{"compound": "C on Ga's site with added H near the interface of Si3N4 on the polar faces of GaN", "system": "3.7 Å into the GaN from interface 1, the Ga face, (0001), of GaN against Si3N4", "method": "HSE06", "remark": "one site in one model; the passivant doesn't stay bonded at the defect; this method missed its lab check", "transition level above valence band of GaN (+2/0) [eV]": 2.01}
{"compound": "an O vacancy near the interface of Al2SiO5 on GaN(0001)", "system": "1.1 Å into the amorphous Al2SiO5 from interface 2, the N face, (000-1), of GaN against Al2SiO5", "method": "HSE06", "remark": "one site in one model; a metastable level; a lower structure may be missing; this method missed its lab check", "transition level above valence band of GaN (+2/+1) [eV]": 3.07}
{"compound": "N_O defect near the interface of SiO2 with the polar faces of GaN", "system": "1.3 Å into the amorphous SiO2 from interface 1, the Ga face, (0001), of GaN against SiO2, at a site bonded to 1 Ga + 1 Si", "method": "r2SCAN", "remark": "one site in one model; includes a wider rearrangement of the stack; not converged with the cell's size; the same calculation in HSE06 missed its lab check", "transition level above valence band of GaN (+3/0) [eV]": 0.47}
{"compound": "an N vacancy near the interface of Al2O3 on GaN(0001)", "system": "0.9 Å into the GaN from interface 2, the N face, (000-1), of GaN against Al2O3", "method": "r2SCAN", "remark": "one site in one model; includes a wider rearrangement of the stack; a lower state of another sort isn't counted; the same calculation in HSE06 missed its lab check", "transition level above valence band of GaN (+3/+1) [eV]": 0.02}